Within r2SCAN on r2SCAN+rVV10 geometries, the reaction Si-O + NH3 → Si-NH2 + H-O of one molecule with one Si-O bond in B-doped silica glass with B/Si = 4/15 (simulated as Si30B8O72) (lowest found in a search over such bonds) (remark: barely checked against measurements; the glass is a bond-switching model; probably about 0.2 eV too low, to judge by coupled cluster on molecules) is found to have a reaction barrier measured from the free molecule and the empty glass of 0.53 eV.